When the gas-phase reaction ZnCl(NEtMe) → ZnHCl + MeN=CHMe is calculated with ωB97M-V//PBE0-D3(BJ) (remark: not checked against measurements), the reaction enthalpy at 298 K is 71.9 kJ/mol, the Gibbs energy of reaction at 298 K and 1 bar is 28 kJ/mol, the Gibbs energy of reaction at 500 K and 1 bar is -4 kJ/mol and the Gibbs energy of reaction at 700 K and 1 bar is -37 kJ/mol.
We ran r2SCAN-D4//ωB97X-D3(BJ) on BCl$_{3}$ + SiH(CH$_{3}$)$_{3}$ → BHCl$_{2}$ + SiCl(CH$_{3}$)$_{3}$ (gas-phase ligand exchange) (remark: not checked against measurements) and found that its reaction enthalpy at 298 K is -39.0 kJ/mol.
We ran PBE0-D3(BJ) on the gas-phase reaction V(OiPr)4 → VH(OiPr)3 + Me2CO (remark: not checked against measurements) and found that its reaction enthalpy at 298 K is 191.4 kJ/mol and its reaction entropy at 298 K and 1 bar is 203 J/(mol K).
When the gas-phase protolysis HfCl4 + CH3OH → Hf(CH3O)Cl3 + HCl is calculated with r2SCAN-D4//ωB97X-D3(BJ) (remark: the same calculation in ωB97M-V missed its lab check on transition metals' reaction enthalpies), the reaction enthalpy at 298 K is -4.4 kJ/mol.